Computed values

Crystal	Symmetry	Theory	Result
YbPdGa2	Cmcm	r2SCAN	mean on site force constant (Yb) 84 N/m; mean on site force constant (Pd) 97 N/m; mean on site force constant (Ga) 90 N/m
Sr2CN2F2	P-3m1, trigonal	r2SCAN	mean on site force constant (Sr) 122 N/m; mean on site force constant (C) 855 N/m; mean on site force constant (N) 478 N/m; mean on site force constant (F) 75 N/m
AlH3	R-3c	r2SCAN	mean on site force constant (Al) 229 N/m; mean on site force constant (H) 93 N/m
ZnCuAgF6	P-31c, trigonal	r2SCAN	mean on site force constant (Ag) 84 N/m; mean on site force constant (Cu) 340 N/m; mean on site force constant (Zn) 165 N/m; mean on site force constant (F) 99 N/m
C8H24O12Si8	R-3, rhombohedral	r2SCAN+rVV10	mean on site force constant (H) 217 N/m; mean on site force constant (Si) 706 N/m; mean on site force constant (C) 745 N/m; mean on site force constant (O) 386 N/m
C6H6N2O8U	Pc, monoclinic	r2SCAN+rVV10	mean on site force constant (U) 775 N/m; mean on site force constant (C) 820 N/m; mean on site force constant (O) 405 N/m; mean on site force constant (N) 627 N/m; mean on site force constant (H) 232 N/m
Ba3MnSb2O6	P-3m1	r2SCAN+U	mean on site force constant (Ba) 85 N/m; mean on site force constant (Mn) 125 N/m; mean on site force constant (Sb) 233 N/m; mean on site force constant (O) 114 N/m
A15 SnTa3	-	r2SCAN	mean on site force constant (Ta) 162 N/m; mean on site force constant (Sn) 190 N/m
AgCuNiF6	P-31c	r2SCAN+U	mean on site force constant (Ag) 87 N/m; mean on site force constant (Cu) 335 N/m; mean on site force constant (Ni) 227 N/m; mean on site force constant (F) 106 N/m
Ge3SiO8	P3221, trigonal	r2SCAN	mean on site force constant (Ge) 616 N/m; mean on site force constant (Si) 740 N/m; mean on site force constant (O) 340 N/m
SrRb2P2O7	C2/c, monoclinic	r2SCAN	mean on site force constant (Rb) 38 N/m; mean on site force constant (Sr) 129 N/m; mean on site force constant (P) 1013 N/m; mean on site force constant (O) 334 N/m
Cu2Pd5Ta	I4/mmm, tetragonal	r2SCAN	mean on site force constant (Ta) 136 N/m; mean on site force constant (Pd) 158 N/m; mean on site force constant (Cu) 101 N/m
BiMg2BaSb	P3m1, trigonal	r2SCAN+rVV10	mean on site force constant (Ba) 58 N/m; mean on site force constant (Mg) 63 N/m; mean on site force constant (Bi) 86 N/m; mean on site force constant (Sb) 86 N/m
Ta2GaC MAX phase	P63/mmc	r2SCAN	mean on site force constant (Ta) 290 N/m; mean on site force constant (Ga) 110 N/m; mean on site force constant (C) 291 N/m
UO2Cl2	Pnma, orthorhombic	r2SCAN	mean on site force constant (U) 670 N/m; mean on site force constant (O) 253 N/m; mean on site force constant (Cl) 74 N/m
brenkite (Ca2CO3F2)	-	r2SCAN	mean on site force constant (Ca) 126 N/m; mean on site force constant (C) 913 N/m; mean on site force constant (O) 398 N/m; mean on site force constant (F) 86 N/m
AlAg2BSe4	I-4, tetragonal	r2SCAN	mean on site force constant (Ag) 47 N/m; mean on site force constant (Al) 166 N/m; mean on site force constant (B) 177 N/m; mean on site force constant (Se) 155 N/m
MnNa6Te4	P63mc, hexagonal	r2SCAN+rVV10	mean on site force constant (Na) 27 N/m; mean on site force constant (Mn) 94 N/m; mean on site force constant (Te) 66 N/m
In2Ba3P4	C2/c, monoclinic	r2SCAN+rVV10	mean on site force constant (Ba) 61 N/m; mean on site force constant (In) 124 N/m; mean on site force constant (P) 102 N/m
CuLa2S4	P21/c, monoclinic	r2SCAN	mean on site force constant (La) 111 N/m; mean on site force constant (Cu) 90 N/m; mean on site force constant (S) 112 N/m
BaSi7N10	Pc	r2SCAN	mean on site force constant (Ba) 54 N/m; mean on site force constant (Si) 591 N/m; mean on site force constant (N) 438 N/m
L12 Cu3Au	Pm-3m	r2SCAN	mean on site force constant (Cu) 96 N/m; mean on site force constant (Au) 162 N/m
TiP-type ZrAs	P63/mmc, hexagonal	r2SCAN	mean on site force constant (Zr) 153 N/m; mean on site force constant (As) 176 N/m
NpAgKS3	Cmcm, orthorhombic	r2SCAN	mean on site force constant (K) 21 N/m; mean on site force constant (Ag) 83 N/m; mean on site force constant (Np) 185 N/m; mean on site force constant (S) 99 N/m
PdCs2As2	Cmcm, orthorhombic	r2SCAN+rVV10	mean on site force constant (Cs) 28 N/m; mean on site force constant (Pd) 120 N/m; mean on site force constant (As) 117 N/m
In2CuS4	I-4, tetragonal	r2SCAN	mean on site force constant (Cu) 88 N/m; mean on site force constant (In) 144 N/m; mean on site force constant (S) 118 N/m
hexagonal-diamond Ge	P63/mmc, hexagonal	r2SCAN	mean on site force constant (Ge) 185 N/m
CdC2H3PO3·H2O	Pmn21, orthorhombic	r2SCAN+rVV10	mean on site force constant (Cd) 147 N/m; mean on site force constant (H) 242 N/m; mean on site force constant (C) 776 N/m; mean on site force constant (P) 925 N/m; mean on site force constant (O) 382 N/m
InOCl	Pmmn	r2SCAN+rVV10	mean on site force constant (In) 239 N/m; mean on site force constant (O) 195 N/m; mean on site force constant (Cl) 82 N/m
CrInTeO6	P-31c, trigonal	r2SCAN+U	mean on site force constant (In) 209 N/m; mean on site force constant (Cr) 413 N/m; mean on site force constant (Te) 737 N/m; mean on site force constant (O) 248 N/m
La2GeI2	R-3m	r2SCAN+rVV10	mean on site force constant (La) 99 N/m; mean on site force constant (Ge) 85 N/m; mean on site force constant (I) 45 N/m
HfZr3O8	P1	r2SCAN	mean on site force constant (Hf) 352 N/m; mean on site force constant (Zr) 341 N/m; mean on site force constant (O) 216 N/m